When Tl$_{2}$Sb in P$\bar{6}$2m (non-spin-polarized) is calculated with DFT (r2SCAN), the heat of formation is 0.0 eV/atom.
When BiHgLi$_{6}$ in R$\bar{3}$m is calculated with r2SCAN+rVV10, the heat of formation is -0.4 eV/atom.
We ran r2SCAN+rVV10 on BaSrTi2O6 in Cm and found that its heat of formation is -3.5 eV/atom.
When rubidium calcium hydride in Pm$\bar{3}$m is calculated with r2SCAN+rVV10, the heat of formation is -0.5 eV/atom.
We ran DFT (r2SCAN) on AlNb$_{3}$Zr$_{2}$ in R$\bar{3}$m and found that its heat of formation is -0.1 eV/atom.
We ran DFT (r2SCAN) on Ba2Ag3Ge5 in P42/mcm and found that its heat of formation is -0.3 eV/atom.
When BiHf$_{2}$H$_{2}$ in P$\bar{3}$m1 is calculated with rev-vdW-DF2, the heat of formation is -0.2 eV/atom.
We ran DFT (r2SCAN) on Re$_{2}$Nb$_{3}$ in P4/mmm and found that its heat of formation is -0.3 eV/atom.
We ran DFT (r2SCAN) on InPt$_{2}$Na in I4/mmm and found that its heat of formation is -0.4 eV/atom.
We ran DFT (r2SCAN) on scandium orthotantalate in Cmmm and found that its heat of formation is -3.4 eV/atom.
We ran DFT (r2SCAN) on Rb$_{2}$OTe in Cmc2$_{1}$ and found that its heat of formation is -1.4 eV/atom.
When Na2BaSrH6 in R3 is calculated with DFT (r2SCAN), the heat of formation is -0.4 eV/atom.
When PtNd$_{2}$BaO$_{5}$ in P4/mbm is calculated with DFT (r2SCAN), the heat of formation is -2.9 eV/atom.
We ran hybrid DFT (HSE06) on ZnAl2Se4 in Fd-3m and found that its heat of formation is -1.0 eV/atom.
When sodium hexafluorobismuthate in R$\bar{3}$ is calculated with DFT (r2SCAN), the heat of formation is -2.3 eV/atom.
When BiSbAs$_{2}$O$_{8}$ in Pm is calculated with DFT (r2SCAN), the heat of formation is -1.4 eV/atom.